DFT results

When AlF2I(ads) → AlF2(ads) + I(ads) on Al-terminated Ni2Al3(10-11) is calculated with optB88-vdW//rev-vdW-DF2 (remark: this method puts whole depositions too far uphill), the energy of reaction with all species adsorbed separately is 0.06 eV.
When an N atom (in C2H6N; bonded to 2 C, and to Hf of the surface) of the adsorbed product of the step SiH(NMe2)3 → SiH(NMe2)2* + NMe2* on pristine monoclinic HfO2(-111) (areal coverage of 0.76 per square nanometer) is calculated with r2SCAN ΔSCF on r2SCAN+rVV10 geometries (remark: its lab check passed, but had no case like this; the product may have lower forms), the EB(N 1s) (adsorbate-free surface E_vac = 0, calibrated to one experimental line) is 402.18 eV.
We ran HSE06-D3(BJ)//r2SCAN+rVV10 on the reaction Al(SCH3)2* + F* + CH3SH(g) → Al(SCH3)3* + HF(g) at a top Al atom (originally bonded to 3 O and 3 F) on fluorine-passivated α-Al2O3(0001) with 15.3 fluorine atoms per nm² (1.37 nm² slab cell) (remark: not checked against measurements; a state may be metastable) and found that its reaction energy of the ligand's uptake is 1.87 eV.
We ran rev-vdW-DF2 on Si3H8 on the Si-terminated tetragonal WSi2(112) surface at an initial Br coverage of 6.4 atoms/nm² (slab cell with a surface area of 1.24 nm²) (remark: the surface itself rearranges; the layer has a lower arrangement that the search missed) and found that its Bader charge on the adsorbate (net) is 0.00 e, its ΔΦ_ads is 0.01 eV and its highest-frequency harmonic mode of the adsorbate is 2166 1/cm.
We ran r2SCAN ΔSCF on r2SCAN+rVV10 geometries on a surface Zn atom (bonded to 3 O, and to O of the adsorbate; 1.2 Å below the adsorbate-free surface's top heavy atom; one of 2 alike) beside intact adsorbed H2O2 on hydroxylated wurtzite ZnO(0001), with 5.6 bridging OH per nm² (coverage 0.92 per nm²) (remark: the slab has an unscreened polarization field; the slab's own field lowers the top's lines by roughly 0.2 eV against the substrate's; its calibration, in a metal, may not carry over; at best metastable, as a reacted form is lower; a bond of the surface opens) and found that its EB(Zn 2p3/2) (adsorbate-free surface E_vac = 0, calibrated to one experimental line) is 1024.20 eV.
When a single Cr adatom on Al(100) is calculated with DFT-PBEsol (remark: the same calculation in r2SCAN+rVV10 missed its lab check on metal adatoms), the ΔE_ads from the free atom (negative = exothermic) is -2.865 eV.
When a single S adatom on Mo(100) is calculated with RPBE (remark: the same calculation in r2SCAN+rVV10 missed its lab check on barriers), the minimum activation energy for surface diffusion by hopping is 0.830 eV.
When an O atom (bonded to 3 Ga; 3.76 Å from the defect) at an O vacancy (charge 0; the missing O was bonded to 4 Ga; nearest metals Ga at 1.9 Å, Ga at 1.9 Å, Ga at 2.4 Å, Ga at 2.8 Å and Ga at 3.1 Å) in amorphous In-Ga oxide (In:Ga = 1:5) is calculated with DFT-r2SCAN (remark: such values missed their lab check; a learned potential made the glass; includes a lasting rearrangement of the glass), the ¹⁷O C_Q is 4.44 MHz and the EFG tensor asymmetry is 0.58.